DFT results

wurtzite zinc monosulfide (P63mc), under +2.25% shear between [0001] and [1-100] by DD-RSH-CAM -> calculated band gap 4.12 eV; vs observed: unstrained ZnS (2H, P63mc): band gap 3.91 eV (2 K, gap at Gamma)
IrIn2 (I4/mcm) by N12 -> calculated band gap 0.00 eV